Computed values

Task: estimate the r2SCAN result for La4RhZn3 (space group P4/mmm).
Answer: interband ε2 (3 eV) 9.3 and interband ε2 (5 eV) 7.0

Q: What does r2SCAN give for Cs2RbGa9 (space group I-4m2)?
A: The electron mass (in the ab plane) is 0.14 m_e and the electron mass (along c) is 0.45 m_e.

Task: estimate the r2SCAN result for Zr2Fe3Ge (space group P63/mmc).
Answer: mean Bader basin volume (Zr) 14.4 Å³, mean Bader basin volume (Fe) 14.5 Å³ and mean Bader basin volume (Ge) 18.1 Å³

Q: What does r2SCAN+rVV10 give for TaSeS (space group R3m)?
A: The permittivity at 633 nm (ε1) is 9.6 and the permittivity at 633 nm (ε2) is 3.9.

Q: What does r2SCAN give for Y12Pd5In (space group Immm)?
A: The permittivity at 633 nm (ε1) is -4.0 and the permittivity at 633 nm (ε2) is 18.

Q: What does r2SCAN give for Ba3Zn2Al4 (space group C2/m)?
A: The shear modulus is 21.3 GPa, the Young's modulus is 53.4 GPa, the Poisson ratio is 0.25, the density is 4.12 g/cm³, the hydrostatic bulk modulus is 35.7 GPa and the universal anisotropy index is 0.88.

Task: estimate the r2SCAN result for ScTi2NiIr2Al3 (space group Amm2).
Answer: calculated band gap with spin-orbit coupling 0.00 eV

Q: What does HSE06 give for Sb2OF8 (space group P2/c)?
A: The calculated least direct gap is 4.65 eV, the calculated band gap with spin-orbit coupling is 4.66 eV and the calculated least direct gap with spin-orbit coupling is 4.66 eV.

Task: estimate the r2SCAN+U result for Sr2FeSnO6 (space group P4/mmm).
Answer: spin polarisation of current 100 %

Task: estimate the r2SCAN result for CrFe2SnC (space group C2/m).
Answer: electrons per atom (filled shells, Sn 5p) 3.1, band centre from the Fermi level (filled shells, Sn 5p) -3.93 eV, electrons per atom (filled shells, C 2p) 3.5 and band centre from the Fermi level (filled shells, C 2p) -4.89 eV

Task: estimate the r2SCAN result for Rb3MoH7 (space group Fmm2).
Answer: electron density of states mass 2.6 m_e, effective density of conduction states at 300 K 1e+20 per cm³, distance to the next conduction band of its spin 0.25 eV, hole mass 32 m_e, hole density of states mass 22 m_e and effective density of valence states at 300 K 2.7e+21 per cm³

Task: estimate the r2SCAN+U result for CoMnTeO6 (space group P42nm).
Answer: gap slope with pressure 12.2 meV/GPa, calculated gap slope with log volume -2.45 eV, calculated least direct gap slope with log volume -3.72 eV, log moment slope with log volume 0.32 and hydrostatic bulk modulus 202 GPa